Compound & Case & Method & Remark & out-of-plane potential difference (top minus bottom, in vacuum) [mV] \\
\hline
monolayer CdCl$_2$ on monolayer SnSe$_2$ in antiparallel AbC AcB stacking & stacking sequence read from the bottom up, capital letters denote anions, lattice-matched by strain & HSE06-D3(BJ) on r2SCAN+rVV10 geometries & not checked against measurements & 60.1 \\